formula	case	method	result
HN(CH₃)₂ adsorbate on Ni-terminated δ-Ni₂Si(100) (lattice axes b < a < c)	-	rev-vdW-DF2	shortest N–Ni bond length between adsorbate and surface 2.01 Å; d(C–N) in the adsorbate 1.48 Å
NO on unpassivated, bare Ni(111)	1.20 intact molecules per nm²	r2SCAN+rVV10	shortest bond from adsorbate N to surface Ni 1.85 Å; largest Δd(N-O) on adsorption 0.058 Å